Calculations on Nb8Mn [I4/mmm] with MACE-MPA-0 (machine-learned potential) yield a lowest zone-center optical phonon frequency (negative if imaginary) of 114.8 1/cm.
With PBEsol, we obtain for tetragonal Zr₄TiC₄ [I4/m, #87] a lowest zone-center optical phonon frequency (negative if imaginary) of 212.5 1/cm.
With PBEsol, we obtain for tetragonal CuHg₂GaS₄ [I4̄2m, #121] a lowest zone-center optical phonon frequency (negative if imaginary) of 42.81 1/cm.
With PET-OMat-S (machine-learned potential), we obtain for cubic Hf₃Pt [Pm3̄n, #223] a lowest zone-center optical phonon frequency (negative if imaginary) of 68.57 1/cm.
Calculations on cubic Zn₆SnSiNF [F4̄3m, #216] with PBEsol yield a lowest zone-center optical phonon frequency (negative if imaginary) of -143.9 1/cm.
Calculations on orthorhombic Ba₃Pd₂Ag₂ [Immm, #71] with PET-OMat-S (machine-learned potential) yield a lowest zone-center optical phonon frequency (negative if imaginary) of 36.54 1/cm.
With PBEsol, we obtain for orthorhombic CrNi₃ [Pmmm, #47] a lowest zone-center optical phonon frequency (negative if imaginary) of 152.1 1/cm.
With PET-OMat-S (machine-learned potential), we obtain for Cd5ZnS2Te4 [Cm] a lowest zone-center optical phonon frequency (negative if imaginary) of 27.55 1/cm.
Calculations on hexagonal Hf₄SiC₃ [P6₃/mmc, #194] with PET-OMAD-S (machine-learned potential) yield a lowest zone-center optical phonon frequency (negative if imaginary) of 42.23 1/cm.
With PBEsol, we obtain for orthorhombic Fe₃Ir₁₃ [Amm2, #38] a lowest zone-center optical phonon frequency (negative if imaginary) of 95.48 1/cm.
Calculations on rhombohedral NaCrTe₂ [R3̄m, #166] with PBEsol yield a lowest zone-center optical phonon frequency (negative if imaginary) of -66.61 1/cm.
With EAM (force field), we obtain for monoclinic Pt₂NiAgTi₈ [P2/m, #10] a lowest zone-center optical phonon frequency (negative if imaginary) of 51.00 1/cm.
Calculations on RhPt5Al4 [P4/mmm] with PBEsol yield a lowest zone-center optical phonon frequency (negative if imaginary) of 40.44 1/cm.
Calculations on tetragonal Hf₈NiCu₃ [P4/mmm, #123] with PET-OMat-S (machine-learned potential) yield a lowest zone-center optical phonon frequency (negative if imaginary) of 32.68 1/cm.
Calculations on monoclinic Sc₆TeO₄ [C2/m, #12] with MACE-MPA-0 (machine-learned potential) yield a lowest zone-center optical phonon frequency (negative if imaginary) of -61.66 1/cm.
With PBEsol, we obtain for rhombohedral Ni₂CuIn₄ [R3̄m, #166] a lowest zone-center optical phonon frequency (negative if imaginary) of 74.77 1/cm.
With PET-OMat-S (machine-learned potential), we obtain for monoclinic ScFeMo₄ [C2/m, #12] a lowest zone-center optical phonon frequency (negative if imaginary) of 117.3 1/cm.
Calculations on CH7F5N6O2S [P-1] (at 2 GPa) with r2SCAN+D3(BJ) yield a lowest zone-center optical phonon frequency (negative if imaginary) of 49.31 1/cm.
Calculations on cubic ordered Mg₀.₂₅Zn₀.₇₅Se [P4̄3m, #215] with LDA yield a lowest zone-center optical phonon frequency (negative if imaginary) of 63.63 1/cm.
Calculations on PbZnS2 [P4/mmm] with SOGGA yield a lowest zone-center optical phonon frequency (negative if imaginary) of -126.3 1/cm.
Calculations on cubic LiZrPdTl [P4̄3m, #215] with MACE-MPA-0 (machine-learned potential) yield a lowest zone-center optical phonon frequency (negative if imaginary) of 39.20 1/cm.
Calculations on orthorhombic Ca₂MgAu₂ [Immm, #71] with PET-OMat-S (machine-learned potential) yield a lowest zone-center optical phonon frequency (negative if imaginary) of 50.37 1/cm.
With HISS, we obtain for monoclinic CuAg [P2₁/m, #11] a lowest zone-center optical phonon frequency (negative if imaginary) of 70.94 1/cm.
With MACE-MPA-0 (machine-learned potential), we obtain for tetragonal Ti₈Ni [I4/mmm, #139] a lowest zone-center optical phonon frequency (negative if imaginary) of -80.73 1/cm.